DFT results

K₄Na₂Pd(HIO₆)₂·8H₂O [P-1] by r2SCAN => bulk-to-shear modulus ratio 3.35, longitudinal sound velocity vL 4.10 km s⁻¹, shear sound velocity 1.89 km s⁻¹, average speed of sound 2.13 km s⁻¹, characteristic Debye temperature Θ 288 K, glass limit of κ_lat 0.90 W/m-K
YNbO₄ (yttrium orthoniobate) [P2/c] by r2SCAN => bulk-to-shear modulus ratio 2.32, longitudinal sound velocity vL 6.77 km s⁻¹, shear sound velocity 3.54 km s⁻¹, average speed of sound 3.96 km s⁻¹, characteristic Debye temperature Θ 512 K, glass limit of κ_lat 1.5 W/m-K
ordered MgTe₀.₈S₀.₂ [P3m1] by r²SCAN+rVV10 => bulk-to-shear modulus ratio 3.05, longitudinal sound velocity vL 4.07 km s⁻¹, shear sound velocity 1.94 km s⁻¹, average speed of sound 2.18 km s⁻¹, characteristic Debye temperature Θ 207 K, glass limit of κ_lat 0.45 W/m-K
LaScPt₂Zn₂ [P-3m1] by r2SCAN (remark: metallic, and in good metals electrons carry most of the heat) => bulk-to-shear modulus ratio 5.27, longitudinal sound velocity vL 3.60 km s⁻¹, shear sound velocity 1.40 km s⁻¹, average speed of sound 1.59 km s⁻¹, characteristic Debye temperature Θ 175 K, glass limit of κ_lat 0.49 W/m-K